{"compound": "Y3InS6", "space_group": "Cmc21, #36", "system": "ε_[100] = -1.5%, uniaxial", "method": "BLYP", "computed energy band gap [eV]": 1.9}
{"compound": "RbKNaAs", "space_group": "P63mc", "method": "DFT-HSE06", "computed energy band gap [eV]": 0.7}